Simulation summary

Formula & Space group & Case & Theory & Remark & Result & experiment \\
\hline
CaTbScO4 & P212121 & - & HSE06 & 4f levels left out & calculated least direct gap 6.09 eV; calculated band gap with spin-orbit coupling 6.06 eV & - \\
Mg$_3$Cu$_2$ & C2/m & (10-2) slab & LDA & - & surface energy 1.0 J/m² & - \\
Y$_2$Ni$_2$O$_7$ & Fd-3m & - & B3LYP & - & volume 11 Å³ per atom & - \\
SmTc$_2$Si$_2$ & I4/mmm & (116) slab & r2SCAN & - & work function 4.0 eV & - \\
LiCa$_7$Te$_8$F$_{48}$ & I4mm & - & r2SCAN & - & density 2.90 g/cm³; energy above competing phases 115 meV/atom; cohesive energy 4.00 eV/atom & - \\
MgMn$_4$N$_5$ & P1 & - & r2SCAN & - & bulk modulus 132 GPa & - \\
GaAsO3 & C2/c & (111) surface, another cut & r²SCAN+rVV10 & - & surface energy 0.8 J/m² & - \\
Cs$_2$NaSb & P6$_3$/mmc & - & HSE06+D3 & - & net moment 0.0 μB per atom & - \\
LiGe$_3$P$_3$ & I4/m & - & r²SCAN+rVV10 & - & bulk modulus 24 GPa & - \\
CdGa$_2$SiP$_4$ & Pmn2$_1$ & point defect Ag$_{\mathrm{Cd}}$ & the study of a defect (r²SCAN+rVV10, against HSE06's band edges) & - & defect's formation energy in mid-gap, under the growth that favours it 0.16 eV & - \\
NiAs-type VS & P63/mmc & no spin & r2SCAN & - & energy of formation -1.0 eV per atom & VS (B8, P63/mmc): formation enthalpy -188 kJ/mol (298 K) \\
Cu$_4$Mo$_5$O$_{17}$ & P-1 & neutral point defect V$_{\mathrm{O}}$ & r2SCAN & - & change of the net moment by a vacancy 0.00 μB & - \\